{"formula": "tetragonal IrCu", "sg": "P4/mmm, #123", "xc": "MACE-MPA-0 (machine-learned potential)", "remark": "without LO-TO splitting", "highest phonon wavenumber at q = 0 (without LO–TO splitting) [cm-1]": 209}